Calculated properties

Crystal, Space group, Functional, Result
trigonal InGeO3, P-31m, HSE06, calculated lowest direct bandgap 3.34 eV
tetragonal Li2ZnSiSe4, I-4, HSE06, calculated lowest direct bandgap 3.77 eV
triclinic CuCd3InS5, P1, HSE06, calculated lowest direct bandgap 1.50 eV; calculated fundamental gap including spin–orbit effects 1.49 eV
rhombohedral Rb2K12Se7, R-3, HSE06, calculated lowest direct bandgap 2.95 eV; calculated fundamental gap including spin–orbit effects 2.84 eV